Simulation summary

| crystal | case | method | remark | result |
|---|---|---|---|---|
| interstitial H near SiO$_{2}$ on polar GaN faces | 1.6 Å into the amorphous SiO2 from interface 1, the Ga face, (0001), of GaN against SiO2, bonded to 1 O at charge +1, bonded to 1 Ga at charge -1 | HSE06 hybrid DFT | one site in one model; the H stays a proton, with its electrons on the stack's own atoms; this method missed its lab check | isotropic Ga-69 hyperfine coupling constant of the atom with the largest spin density, charge state 0 3363.1 MHz |
| nitrogen vacancy with an added hydrogen atom near the interface of Si$_{3}$N$_{4}$ deposited on the polar faces of GaN | interface 2 (Si$_{3}$N$_{4}$ on N-polar GaN(000$\bar{1}$)), 6.0 Å into the GaN | HSE06 hybrid DFT | one site in one model; this method missed its lab check | isotropic Ga-69 hyperfine coupling constant of the atom with the largest spin density, charge state +1 911.9 MHz |